Crystal	Symmetry	System	Theory	Lowest zone-centre optic mode frequency (negative when imaginary) [cm^-1]
CoCd5O6	P3m1	-	CHGNet 0.3.0 (machine-learned potential)	30.19
HgBe3S2Te2	P3m1	-	PET-OMat-S (machine-learned potential)	22.48
K2ScCuI6	Fm-3m	-	PET-OMat-S (machine-learned potential)	-33.39
BiI2S2Sb	Pmn21	uniaxial [100] strain of +1%	SevenNet-0+D3(BJ) (machine-learned potential)	26.33
magnesium zinc oxide MgZn5O6	Cm	-	SevenNet-l3i5 (machine-learned potential)	92.31
As2BIn2Sb	Imm2	-	PET-OMat-S (machine-learned potential)	52.12
copper selenide CuSe	P4/nmm	(001)-plane biaxial strain: +1.6%	DFT-LDA	98.87
lead zirconium hafnium oxide Pb2ZrHfO6	P4mm	-	MACE-MPA-0+D3(BJ) (machine-learned potential)	-71.14
intermetallic TiFePd	Imma	-	PET-OMat-S (machine-learned potential)	-36.71
1T-Se2Sn	-	-	DFT-LDA	135.1
HfZrC2	P4/mmm	-1.5% uniaxial strain along [100]	DFT-LDA	188.0
B1 CNb	-	-2.4% biaxial strain parallel to (001), zero out-of-plane strain	MEAM (force field)	504.0